First-principles data

We ran r²SCAN + one-dimensional multiphonon theory with HSE06 coupling on C on Si's site in β-Si3N4 (P63/m) (net spin 1 μB at charge -1 and 0 μB at charge -2) (remark: one charge is never the lowest (negative U); such values missed their lab check badly, and real capture can be far faster) and found that its direct multiphonon capture cross-section at 300 K (electron capture at charge -1) is 1.2e-16 cm².
When a single Ru adatom on two layers of pseudomorphic Ti on Ta(110) is calculated with transition-state theory on PBEsol (remark: not checked against measurements; the program warned about an electronic state; the added element's arrangement is assumed), the rate per path of hopping in the easiest direction (25 °C) is 31000 s⁻¹, the rate per path of hopping in the easiest direction (100 °C) is 1.3e+06 s⁻¹, the rate per path of hopping in the easiest direction (250 °C) is 9.1e+07 s⁻¹ and the rate per path of hopping in the easiest direction (400 °C) is 9.5e+08 s⁻¹.
When the reaction Ir(hfac)* → Ir(CF<sub>3</sub>C(O)CC(CF<sub>3</sub>)O)* + H* on Ir(100) (hfac: hexafluoroacetylacetonate) is calculated with r²SCAN+rVV10//rev-vdW-DF2 (remark: the same calculation in rev-vdW-DF2 missed its lab check), the activation barrier from the adsorbed reactant is 0.86 eV.
When a shorted capacitor of tetragonal (P42/nmc) ZrO2 (100) between O-ended RuO2(100) electrodes (8 cation planes thick, clamped to the polar phase's lattice, pseudocubic indices, fourfold axis in the plane along the polar phase's long axis, rutile RuO2 strained to fit the film, single domain) is calculated with HSE06 band edges on the r²SCAN+rVV10 line-up (remark: this method missed its lab check; an electrode reconstructed; an interface reacted; sensitive to spin), the electron barrier (mean of both interfaces) is 3.12 eV and the hole barrier (mean of both interfaces) is 2.60 eV.
We ran r²SCAN+rVV10 on a short-circuited Mo(110)/ZrO<sub>2</sub>(001)/Mo(110) capacitor with a polar Pca2_1 film (8 cation planes thick, bcc Mo strained to fit the film, abrupt single-domain model, polarization counted from cubic fluorite, with 1/2 H added for each outermost cation at its top interface, polarized toward the top interface) (remark: not checked against measurements) and found that its shift of the top interface's electron barrier from the stoichiometric interface's is -0.07 eV.
We ran rev-vdW-DF2 on W_Te in free-standing monolayer 2H-MoTe<sub>2</sub> (remark: such values missed their lab check) and found that its transition level above valence band (+2/+1) is -0.29 eV, its transition level below conduction band (+2/+1) is 1.40 eV, its transition level relative to the vacuum level (+2/+1) is -5.38 eV, its transition level above valence band (+1/0) is 0.17 eV, its transition level below conduction band (+1/0) is 0.93 eV and its transition level relative to the vacuum level (+1/0) is -4.91 eV.
When the reaction Si-O + CH3OH → Si-OCH3 + H-O of one molecule with one Si-O bond in Si<sub>2</sub>N<sub>2</sub>O in non-crystalline form (single site chosen for a low-energy transition state: bond length 1.63 Å, Si under attack with 3 O and 1 N neighbors, departing O with 2 Si neighbors and a bond angle of 122°) is calculated with rev-vdW-DF2 on r²SCAN+rVV10 geometries (remark: barely checked against measurements; a learned potential made the glass; probably about 0.2 eV too low, to judge by coupled cluster on molecules; the attacked bond doesn't fully break), the transition-state energy (relative to the free gas and the empty glass) is 0.05 eV and the activation barrier (from the molecule's lowest state beside the bond) is 0.56 eV.
We ran transition-state theory on HSE06-D3(BJ)//r²SCAN+rVV10 with a ωB97M-V cluster correction on the etch step (*Ge)GeHF2 + HF(g) → *GeH + GeHF3(g) (HF breaking the last Ge-Ge back bond) on (111) surface of germanium with every outermost atom terminated by a single hydrogen atom (1.25 nm² supercell) (remark: r2SCAN+rVV10 missed its lab check on barriers) and found that its log10 of the rate of crossing the barrier in s⁻¹ (from the gas at 1 Torr, per free site, 25 °C) is -24.9, its log10 of the rate of crossing the barrier in s⁻¹ (from the gas at 1 Torr, per free site, 250 °C) is -12.8, its log10 of the rate of crossing the barrier in s⁻¹ (from the gas at 1 Torr, per free site, 600 °C) is -6.3, its log10 of the rate constant of crossing the barrier in s⁻¹ (from the adsorbed state, 25 °C) is -20.5, its log10 of the rate constant of crossing the barrier in s⁻¹ (from the adsorbed state, 250 °C) is -6.5 and its log10 of the rate constant of crossing the barrier in s⁻¹ (from the adsorbed state, 600 °C) is 1.0.
We ran PBEsol on HSE06 geometries on a regular Si-Si bond with added N (charge -1; 1.0 Å into the Si from the interface; nearest its centre are N at 0.5 Å, Si at 1.6 Å and Si at 1.6 Å) in a stack of SiO<sub>2</sub>/Si(001) system with nitrogen incorporation (remark: atoms' shifts narrowly missed their lab check; one small model of the interface) and found that its initial-state Si 2p binding-energy shift caused by the defect (one atom 3.0 Å from the defect's centre, the higher in value of 2 sorts there) is -0.49 eV, its initial-state O 1s binding-energy shift caused by the defect (one atom 3.0 Å from the defect's centre) is -1.43 eV, its initial-state Si 2p binding-energy shift caused by the defect (one atom 3.2 Å from the defect's centre, the lower in value of 2 sorts there) is -0.42 eV, its initial-state Si 2p binding-energy shift caused by the defect (one atom 3.2 Å from the defect's centre, the higher in value of 2 sorts there) is -0.21 eV, its initial-state N 1s binding-energy shift caused by the defect (one atom 3.4 Å from the defect's centre) is -0.82 eV and its initial-state Si 2p binding-energy shift caused by the defect (one atom 3.4 Å from the defect's centre, the lower in value of 2 sorts there) is -0.98 eV.
We ran optB88-vdW//rev-vdW-DF2 on the reaction (CH3)2NNH2* → CH3N(CH2)NH2* + H* on Mo(110) precovered with 5.3 Br per nm² (1.12 nm² cell) (remark: the same calculation in rev-vdW-DF2 missed its lab check on clean surfaces' barriers) and found that its activation barrier from the adsorbed reactant is 0.62 eV and its energy of the transition state less that on the clean surface, both relative to the gas is 0.63 eV.
We ran r2SCAN on Ti<sub>2</sub>AlC (P6<sub>3</sub>/mmc) (MAX phase, relaxed shear along [1-100] on (0001)) and found that its shortest Ti-Al distance (among the unstrained crystal's neighbours, at the highest stress) is 2.79 Å, its longest Ti-Al distance (among the unstrained crystal's neighbours, at the highest stress) is 3.27 Å, its shortest Ti-C distance (among the unstrained crystal's neighbours, at the highest stress) is 2.07 Å, its longest Ti-C distance (among the unstrained crystal's neighbours, at the highest stress) is 2.12 Å, its shortest Al-Al distance (among the unstrained crystal's neighbours, at the highest stress) is 3.05 Å and its longest Al-Al distance (among the unstrained crystal's neighbours, at the highest stress) is 3.06 Å.
When tetragonal (P42/nmc) ZrO<sub>2</sub> co-doped with La on 6.25% and Sc on 6.25% of the cation sites, with compensating vacancies on 3.12% of the O sites (fully relaxed, single Zr<sub>28</sub>La<sub>2</sub>Sc<sub>2</sub>O<sub>62</sub> SQS) is calculated with PBEsol (remark: not checked against measurements; the tetragonal cell is distorted, and is tetragonal only on average; the atoms moved further after the cell was relaxed, which leaves some stress), the shortest edge of the pseudocubic cell is 5.109 Å, the middle edge of the pseudocubic cell is 5.110 Å and the longest edge of the pseudocubic cell is 5.165 Å.
When the aqueous conversion of [Ba(C4H4O6)(OH)(H2O)5]⁻ (distorted dodecahedral, singlet, ligand bound by 2 carboxyl O, protonated at alcohol O ×2) to [Ba(C4H4O6)(OH)(H2O)6]⁻ (tricapped trigonal prismatic, singlet, ligand bound by 2 alcohol OH, protonated at coordinated alcohol O ×2) (balanced by liquid water; ligand, in any protonation state: L-tartrate) is calculated with PBE0-D3(BJ)/SMD//B3LYP-D4 with no outer waters (remark: not checked against measurements), the standard Gibbs energy change at 25 °C is 24.5 kJ/mol.
We ran r²SCAN+rVV10 on a phosphorus-for-zinc substitution (PZn) in ordered Mg<sub>0.5</sub>Zn<sub>0.5</sub>Se (P-4m2) (ordered phase of the alloy) and found that its Bader charge of the P atom (defect charge +3) is 0.58 e, its Bader charge of the P atom (defect charge +2) is 0.51 e, its Bader charge of the P atom (defect charge +1) is 0.50 e, its Bader charge of the P atom (defect charge 0) is 0.20 e, its Bader charge of the P atom (defect charge -1) is -0.16 e and its Bader charge of the P atom (defect charge -2) is -0.68 e.
When the gas-phase ligand-exchange reaction ScH<sub>2</sub>Cl + AlH<sub>3</sub> → ScH<sub>3</sub> + AlH<sub>2</sub>Cl is calculated with ωB97X-D3(BJ), the reaction entropy at 298 K and 1 bar is -1.2 J/(mol K) and the zero-point contribution to the reaction enthalpy is -2.1 kJ/mol.
When an yttrium-for-copper substitution (YCu) in theta-copper dialuminide (I4/mcm) is calculated with PBEsol (remark: not checked against measurements), the lowest principal value of the elastic dipole (positive if it expands the crystal) is 12.2 eV, the middle principal value of the elastic dipole (positive if it expands the crystal) is 15.0 eV and the highest principal value of the elastic dipole (positive if it expands the crystal) is 26.4 eV.
When a slab model of the orthorhombic Pbcn Hf<sub>0.5</sub>Zr<sub>0.5</sub>O<sub>2</sub> (011) surface (free-standing, 8 cation layers) (Miller indices referred to a 4.9 × 5.7 × 5.2 Å cell, alternating Hf and Zr planes, 3 H<sub>2</sub>O adsorbed per 38 Å² cell on each surface) is calculated with r²SCAN+rVV10 (remark: not checked against measurements; sensitive to the arrangement of H), the spacing between cation layers 7 and 8 (counted from the face with the higher vacuum level) is 1.917 Å.
We ran r²SCAN+rVV10 on a Cl atom (in Cl2Si; bonded to Si; one of 2 alike) of the adsorbed product of the step SiCl3* → SiCl2* + Cl* (earlier: Si2Cl6 dissociates at its bond to SiCl3; SiCl3 = trichlorosilyl) on bare monoclinic ZrO2(-111) (coverage 0.75 per nm²) (remark: the product may have lower forms) and found that its bond length Cl-Si is 2.03 Å and its height above the adsorbate-free surface's top heavy atom is 2.6 Å.
We ran rev-vdW-DF2//r²SCAN+rVV10 on the reaction Cr* + ZrCl4(g) → [1 Zr in Cr's place, with 1 Cl adsorbed]* + CrCl3(g) at a top Cr atom (originally bonded to 5 O) on bare Cr2O3(01-12) (1.32 nm² cell) (remark: not checked against measurements) and found that its reaction energy of the conversion is -0.19 eV.
When a Zn atom (bonded to 4 O at 1.95 to 2.02 Å) in a-InZnO (In:Zn = 1:5) (quenched sample no. 3, free of defects) is calculated with r2SCAN (remark: such values missed their lab check; a learned potential made the glass), the quadrupole coupling C_Q of ⁶⁷Zn is 12.3 MHz and the field-gradient asymmetry η is 0.36.
We ran DD-RSH-CAM on Mo on Ga's site in GaAlSb2 (P-4m2) (an ordered alloy) and found that its zero phonon line (electron capture at charge +1) is 0.72 eV, its relaxation energy (electron capture at charge +1) is 0.17 eV, its mean phonon energy (electron capture at charge +1) is 18 meV, its lower bound on the Huang Rhys factor (electron capture at charge +1) is 9.2, its classical barrier to nonradiative capture (electron capture at charge +1) is 0.47 eV and its emission peak if radiative (electron capture at charge +1) is 0.56 eV.
When gaseous Mg(SiMe3)2⁻ (doublet, anion of: bis(trimethylsilyl)magnesium) is calculated with ωB97X-D3(BJ), the Mg-Si distance (center to ligand) is 2.646 Å and the Si-Mg-Si angle is 108 degrees.
When (001)-oriented polar orthorhombic Hf<sub>0.5</sub>Zr<sub>0.5</sub>O<sub>2</sub> (space group Pca2_1) between short-circuited titanium-terminated TiN(111) electrodes (8 cation planes thick, ordered alloy, rock-salt TiN strained to fit the film, single domain, polarization counted from cubic fluorite, with Si in place of all the outermost cations at its top interface, polarized away from the top interface) is calculated with RPBE on r²SCAN+rVV10 geometries (remark: not checked against measurements; an interface reacted; the film became distorted at an interface), the out-of-plane electric field in the film (negative if it opposes the polarization) is -6.7 MV/cm.
We ran binary-encounter-Bethe (BEB) theory on G0W0 levels//ωB97X-D3(BJ) on gaseous Mn(MeCp)(CO)3 (name: tricarbonyl(methylcyclopentadienyl)manganese) (remark: not checked against measurements) and found that its electron-impact ionization rate coefficient (Maxwellian electrons, kT = 2 eV) is 8.6e-16 m³/s, its electron-impact ionization rate coefficient (Maxwellian electrons, kT = 3 eV) is 5.6e-15 m³/s, its electron-impact ionization rate coefficient (Maxwellian electrons, kT = 5 eV) is 3.3e-14 m³/s and its electron-impact ionization rate coefficient (Maxwellian electrons, kT = 10 eV) is 1.7e-13 m³/s.